First-principles data

Formula & Symmetry & Theory & Result \\
\hline
orthorhombic ScSeBr & Pmmn & r2SCAN+rVV10 & minimum directional electron effective mass 1.04 m₀; m*_e along the heaviest axis 2.22 m₀; conduction-band density of states effective mass 2.92 m₀; CB to CB+1 separation ΔE at the CBM k-point 0.00 eV; minimum CB to CB+1 separation ΔE_min around the CBM 0.00 eV; m_h* along the lightest direction 0.29 m₀ \\
CuGaSi2As4 & Pc & DFT (r2SCAN) & minimum directional electron effective mass 0.23 m₀; m*_e along the heaviest axis 0.52 m₀; conduction-band density of states effective mass 0.78 m₀; CB to CB+1 separation ΔE at the CBM k-point 0.47 eV; minimum CB to CB+1 separation ΔE_min around the CBM 0.20 eV; abs(E_c↑ − E_c↓) 0.00 eV \\
orthorhombic TlInI2 & Amm2 & a calculation of effective masses (r2SCAN on HSE06+D3's structure, without spin-orbit coupling) & minimum directional electron effective mass 0.19 m₀; m*_e along the heaviest axis 0.49 m₀; conduction-band density of states effective mass 0.44 m₀; CB to CB+1 separation ΔE at the CBM k-point 0.89 eV; minimum CB to CB+1 separation ΔE_min around the CBM 0.71 eV; ⟨m_h*⟩ 0.52 m₀ \\
hexagonal LiBaAs & P-6m2 & r2SCAN+rVV10 & minimum directional electron effective mass 0.099 m₀; m*_e along the heaviest axis 0.565 m₀; conduction-band density of states effective mass 0.295 m₀; CB to CB+1 separation ΔE at the CBM k-point 1.70 eV; m_h* along the lightest direction 0.108 m₀; hole effective mass in the heaviest direction 1.484 m₀ \\
rhombohedral BiIrBr6 & R3 & DFT (r2SCAN) & minimum directional electron effective mass 1.66 m₀; m*_e along the heaviest axis 2.42 m₀; conduction-band density of states effective mass 6.01 m₀; CB to CB+1 separation ΔE at the CBM k-point 0.46 eV; minimum CB to CB+1 separation ΔE_min around the CBM 0.17 eV; m_h* along the lightest direction 5.44 m₀ \\
rhombohedral LiCuThI6 & R3 & r2SCAN+rVV10 & minimum directional electron effective mass 1.91 m₀; m*_e along the heaviest axis 20.22 m₀; conduction-band density of states effective mass 9.35 m₀; CB to CB+1 separation ΔE at the CBM k-point 0.19 eV; minimum CB to CB+1 separation ΔE_min around the CBM 0.08 eV; m_h* along the lightest direction 1.51 m₀ \\
LiSbS2 & Fd-3m & DFT (r2SCAN) & minimum directional electron effective mass 0.40 m₀; m*_e along the heaviest axis 0.40 m₀; conduction-band density of states effective mass 2.50 m₀; CB to CB+1 separation ΔE at the CBM k-point 0.49 eV; minimum CB to CB+1 separation ΔE_min around the CBM 0.00 eV; m_h* along the lightest direction 1.18 m₀ \\
orthorhombic ReAlSi & Cmcm & DFT (r2SCAN) & minimum directional electron effective mass 0.27 m₀; m*_e along the heaviest axis 0.83 m₀; conduction-band density of states effective mass 1.62 m₀; CB to CB+1 separation ΔE at the CBM k-point 1.47 eV; minimum CB to CB+1 separation ΔE_min around the CBM 0.00 eV; m_h* along the lightest direction 0.21 m₀ \\